Compound  Symmetry  Theory  DOS at the Fermi level (SOC included) [per eV per atom]
tetragonal LaRhSn<sub>5</sub> intermetallic  P4/mmm  r²SCAN  0.55